At the PBEsol on r²SCAN+rVV10 geometries level, an unsupported (100) nanosheet comprising 6 cationic layers of orthorhombic Pca21-Hf$_{0.5}$Zr$_{0.5}$O$_2$ (polar axis c, Hf and Zr in alternate planes, 1×2 cell, bare, doped with 2 Dy for Hf and 1 O vacancy per 51 Å² cell, dopants in the outermost cation layer at the face with the lower vacuum level before doping) (remark: the same calculation in r2SCAN+rVV10 missed its lab check; the doped film is only metastable; the doped film is only metastable with the dopants in the middle; includes a rearrangement of a face with the dopants in the middle) shows an energy change on moving Dy from the film's middle to the site, negative if favorable of -0.408 eV per Dy.